Simulation summary

With r2SCAN+rVV10, we obtain for BaLi₂CsCl₅ (space group P4/mmm) a CBM effective mass of 0.94 mₑ.

With r2SCAN+rVV10, we obtain for Cs2AgNbSe4 (space group Fddd) a CBM effective mass of 3.30 mₑ.